{"formula": "pristine InAs(110)", "case": "gain peak (mostly the symmetric C-H stretch of CH3 bonded to Si) in the infrared difference spectrum (after less before, reacting groups only, field normal to the surface, 20 cm-1 line width) of the step SiMe3(NMe2) → SiMe3* + NMe2*, 1.6 nm² surface cell", "xc": "r2SCAN+rVV10", "remark": "not checked against measurements; the product may have lower forms", "infrared intensity per cell of a single line as high as the gain peak [km/mol]": 3.0}
{"formula": "Si(100)-(2×1) with the dangling bond of each dimer atom saturated by H", "case": "gain peak (mostly the N-C stretch of CH2 bonded to C and N) in the infrared difference spectrum (after less before, reacting groups only, field normal to the surface, 20 cm-1 line width) of the step Si-H* + Hf(NEtMe)4 → Si-NEtMe* + HfH(NEtMe)3, 1.2 nm² surface cell", "xc": "r2SCAN+rVV10", "remark": "not checked against measurements; the product may have lower forms", "infrared intensity per cell of a single line as high as the gain peak [km/mol]": 2.0}
{"formula": "α-cristobalite SiO2(101) with 4.9 single silanols per nm²", "case": "gain peak (mostly the C-H stretch of CH bonded to two C and Ru) in the infrared difference spectrum (after less before, reacting groups only, field normal to the surface, 20 cm-1 line width) of the step O-H* + RuCpEt(CO)2 → O-Ru(C5H5)(CO)2* + C2H6, 1.6 nm² cell", "xc": "r2SCAN+rVV10", "remark": "not checked against measurements; the product may have lower forms", "infrared intensity per cell of a single line as high as the gain peak [km/mol]": 6.5}
{"formula": "bare (110)-oriented Mo", "case": "gain peak (mostly the antisymmetric deformation of CH3 bonded to three Mo) in the infrared difference spectrum (after less before, reacting groups only, field normal to the surface, 20 cm-1 line width) of the step NMe2* → NMe* + CH3* (earlier: NMe2 is adsorbed alone), 1.1 nm² surface cell", "xc": "r2SCAN+rVV10", "remark": "not checked against measurements; the product may have lower forms", "infrared intensity per cell of a single line as high as the gain peak [km/mol]": 3.3}
{"formula": "a-InGaZnO4 (6.9 OH/nm²)", "case": "gain peak (mostly the O-H stretch of weakly hydrogen-bonded OH bonded to Ga) in the infrared difference spectrum (after less before, reacting groups only, field normal to the surface, 20 cm-1 line width) of the step O-HfCl3* + H2O → O-HfCl2(OH)* + HCl (earlier: HfCl4 binds at O-H and loses Cl as HCl), 1.2 nm² surface cell", "xc": "r2SCAN+rVV10", "remark": "not checked against measurements; one small patch, and a learned potential made the glass; other bonds also changed, which the equation doesn't show; the product may have lower forms", "infrared intensity per cell of a single line as high as the gain peak [km/mol]": 22}
{"formula": "β-Si3N4(0001) with 6.0 NH2 and 6.0 NH per nm²", "case": "gain peak (mostly the symmetric C-H stretch of CH3 bonded to C) in the infrared difference spectrum (after less before, reacting groups only, field normal to the surface, 20 cm-1 line width) of the step N-H* + Mo(NtBu)2(NMe2)2 → N-Mo(NtBu)2(NMe2)* + HNMe2, 1.5 nm² cell", "xc": "r2SCAN+rVV10", "remark": "not checked against measurements; the product may have lower forms", "infrared intensity per cell of a single line as high as the gain peak [km/mol]": 44}
{"formula": "H-passivated diamond(111) with a single H on each top-layer C", "case": "gain peak (mostly the C-H stretch of CH bonded to three C; the higher in wavenumber of 2 such) in the infrared difference spectrum (after less before, reacting groups only, field normal to the surface, 20 cm-1 line width) of the step C-H* + Hf(NMe2)4 → C-Hf(NMe2)3* + HNMe2, 0.9 nm² surface cell", "xc": "r2SCAN+rVV10", "remark": "not checked against measurements; the product may have lower forms", "infrared intensity per cell of a single line as high as the gain peak [km/mol]": 11}
{"formula": "hydroxylated α-Al2O3(1-102) with terminal and bridging OH densities of 4.1 and 4.1 nm⁻²", "case": "gain peak (mostly the antisymmetric C-H stretch of CH3 bonded to Si; the higher in wavenumber of 2 such) in the infrared difference spectrum (after less before, reacting groups only, field normal to the surface, 20 cm-1 line width) of the step O-H* + SiMe3(NMe2) → O-SiMe3* + HNMe2, 1.2 nm² surface cell", "xc": "r2SCAN+rVV10", "remark": "not checked against measurements; the product may have lower forms", "infrared intensity per cell of a single line as high as the gain peak [km/mol]": 17}
{"formula": "a-HfO2 (6.7 OH/nm²)", "case": "gain peak (mostly the symmetric C-H stretch of CH3 bonded to Si) in the infrared difference spectrum (after less before, reacting groups only, field normal to the surface, 20 cm-1 line width) of the step O-H* + SiMe3(NMe2) → O-SiMe3* + HNMe2, 1.2 nm² surface cell", "xc": "r2SCAN+rVV10", "remark": "not checked against measurements; one small patch, and a learned potential made the glass; the product may have lower forms", "infrared intensity per cell of a single line as high as the gain peak [km/mol]": 2.7}
{"formula": "bare (0001)-oriented Ru", "case": "gain peak (mostly the rock of CH3 bonded to C) in the infrared difference spectrum (after less before, reacting groups only, field normal to the surface, 20 cm-1 line width) of the step SiH3(NiPr2) → SiH3* + NiPr2*, 1.0 nm² surface cell", "xc": "r2SCAN+rVV10", "remark": "not checked against measurements; the product may have lower forms", "infrared intensity per cell of a single line as high as the gain peak [km/mol]": 3.1}
{"formula": "Ge(100)-(2×1) with the dangling bond of each dimer atom saturated by H", "case": "gain peak (mostly the antisymmetric deformation of CH3 bonded to C) in the infrared difference spectrum (after less before, reacting groups only, field normal to the surface, 20 cm-1 line width) of the step Ge-H* + Hf(NEtMe)4 → Ge-Hf(NEtMe)3* + HNEtMe, 1.3 nm² surface cell", "xc": "r2SCAN+rVV10", "remark": "not checked against measurements; the product may have lower forms", "infrared intensity per cell of a single line as high as the gain peak [km/mol]": 11}
{"formula": "bare (111)-oriented Ir", "case": "gain peak (mostly the Si-H stretch of SiH bonded to three Ir) in the infrared difference spectrum (after less before, reacting groups only, field normal to the surface, 20 cm-1 line width) of the step SiH2Cl* → SiH2* + Cl* (earlier: SiH2Cl2 dissociates at its bond to Cl), 1.0 nm² surface cell", "xc": "r2SCAN+rVV10", "remark": "not checked against measurements; one H had left the Si atom beforehand, which the equation doesn't show; the product may have lower forms", "infrared intensity per cell of a single line as high as the gain peak [km/mol]": 15}